MACE-MPA-0 (machine-learned potential) gives RuPdNi2Ge4 (Pm) a lowest ω_opt(Γ) (< 0 if imaginary) of 87.34 cm-1.